Simulation summary

TiPBr (Pmmn), 2D slab, 1 monolayer by optB88-vdW (remark: doubtful: it includes the strain energy of another functional's geometry) → formation energy -1.05 eV/atom
Nb3Cl8 (P-3m1) by LDA (remark: doubtful: it includes the strain energy of another functional's geometry) → formation energy -1.60 eV/atom; vs lab value: formation enthalpy = -1610 kJ/mol, or -1.52 eV/atom (Nb3Cl8 type)
B4Sb3As (P-43m) by PBEsol → formation energy 0.31 eV/atom
Al2Ge2O7 (C2/c) by r2SCAN+rVV10 (remark: doubtful: it includes the strain energy of another functional's geometry) → formation energy -2.57 eV/atom
barringerite (diiron phosphide) by PET-OMat-S (machine-learned potential) → formation energy -0.48 eV/atom; vs lab value: formation enthalpy = -0.564 eV/atom (298 K)
disodium trisulfide (Cmc21) by PBE (remark: doubtful: it includes the strain energy of another functional's geometry) → formation energy -0.65 eV/atom; vs lab value: Na2S3 (phase not stated): formation enthalpy = -103.4 kcal/mol (298 K)
ordered Si0.5Ge0.25Sn0.25 (R3m) by PBEsol (remark: doubtful: it includes the strain energy of another functional's geometry) → formation energy 0.12 eV/atom
SnBaS2 (P21/c) by PET-OMAD-S (machine-learned potential) → formation energy -1.33 eV/atom
In3NAsSb (P3m1) by SevenNet-0 (machine-learned potential) → formation energy 0.15 eV/atom
NiPt2Co (Pmmm) by PBEsol → formation energy -0.09 eV/atom
Cd2Zr2P3Cl3 (C2/m) by PET-OMAD-S (machine-learned potential) (remark: doubtful: it includes the strain energy of another functional's geometry) → formation energy -0.77 eV/atom
Rb4PdPtC4 (C2/m) by PET-OMat-S+D3(BJ) (machine-learned potential) → formation energy -0.02 eV/atom
Pt6Ta2Si (P-6) by PBEsol → formation energy -0.53 eV/atom
GaInO3 (R32) by r2SCAN (remark: doubtful: it includes the strain energy of another functional's geometry) → formation energy -1.91 eV/atom
Si3C2Sn (Cm) by PET-OMat-S (machine-learned potential) → formation energy 0.55 eV/atom
ordered Cd0.5Mg0.5WO4 (P2) by LDA → formation energy -2.46 eV/atom
B11 AgZr by PET-OMat-S (machine-learned potential) → formation energy -0.14 eV/atom
PdPtGe2 (Pmc21) by PBEsol → formation energy -0.52 eV/atom
ordered W0.75Mo0.25SeTe (Cm) by r2SCAN+rVV10 (remark: doubtful: it includes the strain energy of another functional's geometry) → formation energy -0.36 eV/atom
GaAlP2 (Cm) by PBE+D3(BJ) (remark: doubtful: it includes the strain energy of another functional's geometry) → formation energy -0.48 eV/atom
Hg2ZnCd9S12 (Cm) by r2SCAN+D4 (remark: doubtful: it includes the strain energy of another functional's geometry) → formation energy -0.74 eV/atom
PdFeSi4 (R-3m) by SevenNet-l3i5 (machine-learned potential) → formation energy -0.41 eV/atom
rutile TiO2 (P42/mnm) by r2SCAN (remark: doubtful: it includes the strain energy of another functional's geometry) → formation energy -3.36 eV/atom; vs lab value: formation enthalpy = -218 kcal/mol (rutile)
ordered FeGe0.5Si0.5 (P-6m2) by PBEsol → formation energy -0.32 eV/atom